DFT results

nickel-doped HfO2, monoclinic P21/c polymorph, 3.12% cation-site substitution, 1.56% of O sites vacant as compensation, cell and ions relaxed to zero stress, single Hf31NiO63 SQS cell by HSE06 on r²SCAN+rVV10 geometries (remark: not checked against measurements) -> theoretical VBM–CBM gap (counting any defect levels) 4.64 eV
m-phase ZrO2 with P21/c symmetry, lattice-matched to the polar phase's (001) plane under -2% biaxial strain, in its own preferred orientation by energy by r²SCAN (remark: not checked against measurements) -> theoretical VBM–CBM gap 4.22 eV
wurtzite AlN containing 8.33 at.% gadolinium relative to total cations, (0001) film, in-plane biaxial strain +2%, a single quasi-random Al44Gd4N48 configuration by HSE06 on r²SCAN+rVV10 geometries (remark: this method missed its lab check; 4f levels left out) -> theoretical VBM–CBM gap (counting any defect levels) 4.68 eV
(In + Ta)-doped rutile TiO2 (8-f.u. cell, Ti sites substituted with 1 In and 1 Ta), relaxed to zero stress, lowest-energy configuration sampled, SG P1 by DD-PBE0 on r²SCAN+rVV10 geometries (remark: not checked against measurements; functionals give different space groups) -> theoretical VBM–CBM gap 3.34 eV